{"compound": "cubic ZnCr2O4 (zinc chromium oxide)", "space_group": "Fd-3m, no. 227", "method": "r2SCAN+U", "bulk modulus [GPa]": 199, "measured": "bulk modulus 183.1 GPa (spinel)"}
{"compound": "orthorhombic Ni4PdPt intermetallic", "space_group": "Pmmm, no. 47", "method": "DFT-r2SCAN", "bulk modulus [GPa]": 211}
{"compound": "tetragonal Hf2MnAl intermetallic", "space_group": "P4/mmm, no. 123", "method": "DFT-r2SCAN", "bulk modulus [GPa]": 145}
{"compound": "tetragonal MgBeTe2 (magnesium beryllium telluride)", "space_group": "P-4m2, no. 115", "method": "r2SCAN+rVV10", "bulk modulus [GPa]": 48}
{"compound": "Sc3RuIr2Ge3", "space_group": "Amm2", "method": "DFT-r2SCAN", "bulk modulus [GPa]": 171}
{"compound": "rhombohedral NiGeO3", "space_group": "R-3, no. 148", "method": "r2SCAN+U", "bulk modulus [GPa]": 216}
{"compound": "orthorhombic I", "space_group": "Immm, no. 71", "method": "r2SCAN+rVV10", "bulk modulus [GPa]": 21, "measured": "I2 (Cmce): bulk modulus 13.6 GPa (298 K)"}
{"compound": "orthorhombic Y3HfP4 (yttrium hafnium phosphide)", "space_group": "Cmmm, no. 65", "method": "DFT-r2SCAN", "bulk modulus [GPa]": 104}
{"compound": "Ti3TaIn2C2", "space_group": "P3m1", "method": "DFT-r2SCAN", "bulk modulus [GPa]": 151}
{"compound": "orthorhombic Na3BaSr2Sb3 (sodium barium strontium antimonide)", "space_group": "Amm2, no. 38", "method": "r2SCAN+rVV10", "bulk modulus [GPa]": 32}
{"compound": "tetragonal Cu3Ag intermetallic", "space_group": "P4/mmm, no. 123", "method": "DFT-r2SCAN", "bulk modulus [GPa]": 142}
{"compound": "cubic Mg3Ru2 intermetallic", "space_group": "P4_132, no. 213", "method": "DFT-r2SCAN", "bulk modulus [GPa]": 116}
{"compound": "hexagonal ScHf2Zr3 intermetallic", "space_group": "P-62m, no. 189", "method": "DFT-r2SCAN", "bulk modulus [GPa]": 92}
{"compound": "orthorhombic VRuP2 (vanadium ruthenium phosphide)", "space_group": "Pmc2_1, no. 26", "method": "DFT-r2SCAN", "bulk modulus [GPa]": 178}
{"compound": "orthorhombic La2AgAl5 intermetallic", "space_group": "Cmcm, no. 63", "method": "DFT-r2SCAN", "bulk modulus [GPa]": 70}
{"compound": "La4RuIn", "space_group": "F-43m", "method": "DFT-r2SCAN", "bulk modulus [GPa]": 51}
{"compound": "Ba3AsP", "space_group": "P21/c", "method": "r2SCAN+rVV10", "bulk modulus [GPa]": 30}
{"compound": "triclinic Fe2CrSe4 (iron chromium selenide)", "space_group": "P-1, no. 2", "method": "DFT-r2SCAN", "bulk modulus [GPa]": 56}
{"compound": "La3Fe2In3", "space_group": "C2/m", "method": "DFT-r2SCAN", "bulk modulus [GPa]": 53}
{"compound": "tetragonal MgZnGaAl2 intermetallic", "space_group": "I4mm, no. 107", "method": "DFT-r2SCAN", "bulk modulus [GPa]": 72}
{"compound": "L21 ScNi2In", "method": "DFT-r2SCAN", "bulk modulus [GPa]": 133}
{"compound": "Mg5In6Al", "space_group": "Immm", "method": "DFT-r2SCAN", "bulk modulus [GPa]": 48}
{"compound": "monoclinic Ca3Ni4In2 intermetallic", "space_group": "C2/m, no. 12", "method": "DFT-r2SCAN", "bulk modulus [GPa]": 67}
{"compound": "triclinic AgCrF6 (silver chromium fluoride)", "space_group": "P-1, no. 2", "method": "r2SCAN+U", "bulk modulus [GPa]": 31}